crystal  system  method  d$_{avg}$(Ta–Cl) [Å]  mean Ta–O(hydroxo) distance [Å]  number of hydrogen bonds accepted from the solute by outer-shell water molecules  no. of H-bonds accepted from outer H₂O
aqueous [TaCl2(OH)4]⁻  octahedral, singlet  B3LYP-D4/C-PCM with 12 explicit outer waters  2.638  1.929  4  8